| crystal | system | method | remark | result |
|---|---|---|---|---|
| Si(100)-(2×1), with one F on each dimer atom | etch step (*Ge)(*Si)(*SiF)SiF + HF(g) → (*Si)(*SiF)SiF2 + *GeH (HF breaking the Si-Ge back bond; Ge in place of one of the site's Si neighbours), 1.18 nm² cell | transition-state theory on HSE06-D3(BJ)//r2SCAN+rVV10 with a ωB97M-V cluster correction | r2SCAN+rVV10 missed its lab check on barriers | log10 of the rate of passage through the TS in s⁻¹ per free site from the gas-phase reactant at 1 Torr and 25 °C -17.7; log10 of the rate of passage through the TS in s⁻¹ per free site from the gas-phase reactant at 1 Torr and 250 °C -8.8; log10 of the rate of passage through the TS in s⁻¹ per free site from the gas-phase reactant at 1 Torr and 600 °C -4.0; log10 of the rate constant in s⁻¹ for reaction from the adsorbed state at 25 °C -13.3; log10 of the rate constant in s⁻¹ for reaction from the adsorbed state at 250 °C -2.4; log10 of the rate constant in s⁻¹ for reaction from the adsorbed state at 600 °C 3.4 |
| clean Ru(0001) | etch step CH3Cl(g) → CH3 (on 3 Ru) + Cl (on 3 Ru) (CH3Cl breaking its C-Cl bond), 1.01 nm² cell | transition-state theory on r2SCAN+rVV10 | not checked against measurements | lg(r/s⁻¹) per free surface site at 250 °C, starting from the gas at a pressure of 1 Torr 3.9; lg(r/s⁻¹) per free surface site at 600 °C, starting from the gas at a pressure of 1 Torr 3.3; log10 of the rate constant (s⁻¹) from the adsorbed state at 25 °C 3.4; log10 of the rate constant (s⁻¹) from the adsorbed state at 250 °C 7.1; log10 of the rate constant (s⁻¹) from the adsorbed state at 600 °C 9.1 |
| (101) surface of α-cristobalite SiO₂ with 4.9 Q³ silanols per nm² | reaction O-H* + GeCl4 → O-GeCl3* + HCl (first ligand exchange), 1.63 nm² cell | transition-state theory on HSE06-D3(BJ)//r2SCAN+rVV10 with a ωB97M-V cluster correction | r2SCAN+rVV10 missed its lab check on barriers; a higher saddle may lie on the way | lg(r/s⁻¹) per vacant site for reaction from the gas phase at 100 °C and 1 Torr -4.5; lg(r/s⁻¹) per vacant site for reaction from the gas phase at 200 °C and 1 Torr -3.4; lg(r/s⁻¹) per vacant site for reaction from the gas phase at 300 °C and 1 Torr -2.7; lg(r/s⁻¹) per vacant site for reaction from the gas phase at 400 °C and 1 Torr -2.2; log10 of the rate constant (s⁻¹) for reaction from the adsorbed state at 100 °C 0.6; log10 of the rate constant (s⁻¹) for reaction from the adsorbed state at 200 °C 2.9 |
| β-Si3N4(0001) with 6.0 NH2 and 6.0 NH per nm² | reaction N-InMe2* + NH3 → N-InMe(NH2)* + CH4 (co-reactant's ligand exchange; following N-H* + InMe3 → N-InMe2* + CH4; the grafted In is bonded to one N and two NH2 of the surface), 1.50 nm² cell | transition-state theory on RPBE//r2SCAN+rVV10 | r2SCAN+rVV10 missed its lab check on barriers | log rate (base 10, s⁻¹ per free site) with the gas at 1 Torr as the initial state, at 100 °C -14.8; log rate (base 10, s⁻¹ per free site) with the gas at 1 Torr as the initial state, at 200 °C -11.1; log rate (base 10, s⁻¹ per free site) with the gas at 1 Torr as the initial state, at 300 °C -8.7; log rate (base 10, s⁻¹ per free site) with the gas at 1 Torr as the initial state, at 400 °C -7.0 |
| (100) surface of Si₀.₅Ge₀.₅ whose dimers each carry OH on silicon and H on germanium, on alternate sides of the row | etch step (*Ge)(*GeH)(*Si)Si(OH) + HF(g) → (*Ge)(*GeH)(*Si)SiF + H2O(g) (HF replacing OH), at the Si that starts bonded to O at 1.66, Si at 2.36, Ge at 2.40 and Ge at 2.47 Å, whose 1.66 Å bond breaks, 1.22 nm² cell | transition-state theory on rev-vdW-DF2//r2SCAN+rVV10 | r2SCAN+rVV10 missed its lab check on barriers; one random arrangement of the alloy | log10 of the rate of passage through the TS in s⁻¹ per free site from the gas-phase reactant at 1 Torr and 250 °C -1.6; log10 of the rate of passage through the TS in s⁻¹ per free site from the gas-phase reactant at 1 Torr and 600 °C 0.0; log10 of the rate constant in s⁻¹ for reaction from the adsorbed state at 25 °C -4.9; log10 of the rate constant in s⁻¹ for reaction from the adsorbed state at 250 °C 2.4; log10 of the rate constant in s⁻¹ for reaction from the adsorbed state at 600 °C 6.3 |
| otherwise hydrogen-terminated 4H-SiC(0001̄) surface | reaction H(g) + CH3* → CH4(g) (abstraction by a radical) at a surface C atom, a neighbouring C bears H, 0.98 nm² cell | transition-state theory on rev-vdW-DF2//r2SCAN+rVV10 | r2SCAN+rVV10 missed its lab check on barriers | lg(r/s⁻¹) per vacant site for reaction from the gas phase at 1100 °C and 1 Torr 2.2; lg(r/s⁻¹) per vacant site for reaction from the gas phase at 1350 °C and 1 Torr 2.7; lg(r/s⁻¹) per vacant site for reaction from the gas phase at 1600 °C and 1 Torr 3.1 |
| Ge(111), with one H on each top Ge atom | etch step (*Ge)3GeH + HF(g) → (*Ge)2GeHF + *GeH (HF breaking the Ge-Ge back bond), 1.25 nm² cell | transition-state theory on HSE06-D3(BJ)//r2SCAN+rVV10 | r2SCAN+rVV10 missed its lab check on barriers | log10 of the rate of passage through the TS in s⁻¹ per free site from the gas-phase reactant at 1 Torr and 25 °C -28.9; log10 of the rate of passage through the TS in s⁻¹ per free site from the gas-phase reactant at 1 Torr and 250 °C -15.1; log10 of the rate of passage through the TS in s⁻¹ per free site from the gas-phase reactant at 1 Torr and 600 °C -7.7; log10 of the rate constant in s⁻¹ for reaction from the adsorbed state at 25 °C -22.3 |
| Ga-adatom-stabilized clean GaN(0001)-(2×2) surface | reaction C3H8(g) → CH(CH3)2* + H* (dissociative adsorption; CH(CH3)2 goes to the Ga rest atom and H to the Ga adatom) at an adatom and the nearest rest atom (bare Ga and bare Ga), 1.05 nm² cell | transition-state theory on HSE06-D3(BJ)//r2SCAN+rVV10 | r2SCAN+rVV10 missed its lab check on barriers | log rate (base 10, s⁻¹ per free site) with the gas at 1 Torr as the initial state, at 700 °C -3.3; log rate (base 10, s⁻¹ per free site) with the gas at 1 Torr as the initial state, at 900 °C -2.3; log rate (base 10, s⁻¹ per free site) with the gas at 1 Torr as the initial state, at 1100 °C -1.5; log10 of the rate constant in s⁻¹ from the adsorbed state at 700 °C 5.2; log10 of the rate constant in s⁻¹ from the adsorbed state at 900 °C 6.4; log10 of the rate constant in s⁻¹ from the adsorbed state at 1100 °C 7.3 |